DFT results

When Mg in place of one Ni atom 2.0 Å below the ferromagnetic Ni(111) surface is calculated with rev-vdW-DF2, the height h of Mg above the top atoms of the bare surface is -1.95 angstrom, the distance of Mg from the ideal lattice position is 0.05 angstrom, the d_min(Mg–Ni) is 2.49 angstrom, the net Bader charge of Mg is 1.50 e, the slab magnetic moment change is -2.0 μB and the maximal displacement magnitude among host atoms is 0.10 angstrom.

We ran rev-vdW-DF2 on Mg in place of one Ti atom 0.2 Å below the Si/Ti-terminated Ti5Si3(0001) surface and found that its height h of Mg above the top atoms of the bare surface is 0.04 angstrom, its distance of Mg from the ideal lattice position is 0.24 angstrom, its d_min(Mg–Si) is 2.64 angstrom, its d_min(Mg–Ti) is 3.06 angstrom, its net Bader charge of Mg is 1.35 e and its maximal displacement magnitude among host atoms is 0.16 angstrom.

When Mg in place of one Si atom in the top plane of the Si-terminated C49-TiSi2(021) surface (axes a < c < b) is calculated with rev-vdW-DF2 (remark: the real surface would probably be partly covered by its own adatoms; metastable, as the impurity lies lower away from the site), the height h of Mg above the top atoms of the bare surface is 0.58 angstrom, the distance of Mg from the ideal lattice position is 0.63 angstrom, the d_min(Mg–Si) is 2.76 angstrom, the d_min(Mg–Ti) is 3.01 angstrom, the net Bader charge of Mg is 0.94 e and the maximal displacement magnitude among host atoms is 0.18 angstrom.